Simulation summary

At the HSE06-D3(BJ)//r²SCAN+rVV10 with a CCSD(T) cluster correction level, the etch step (*O)2SiF2 + FNO(g) → (*O)SiF3 + *ONO (FNO breaking the Si-O back bond; once the site has reacted with 1 HF) on hydroxylated (101) face of α-cristobalite (SiO2) bearing 4.9 Q³ silanols per nm² (1.63 nm² cell) (remark: r2SCAN+rVV10 missed its lab check on barriers; a lower path may exist) shows a forward barrier from the adsorbed state of 0.71 eV, a transition-state energy minus the sum of the isolated reactant energies of 0.26 eV and a backward barrier of 0.41 eV. According to rev-vdW-DF2//r²SCAN+rVV10, the etch step (*Si)SiF3 + *Si-F → *Si-*Si + SiF4(g) (SiF4 leaving, with a neighbour's F; once the site has reacted with 2 F2) on (110)-oriented silicon in which every top surface atom carries one F atom (1.25 nm² cell) (remark: r2SCAN+rVV10 missed its lab check on barriers; a higher saddle may lie on the way; the saddle covers only a later part of the step) has an E_a of 1.07 eV.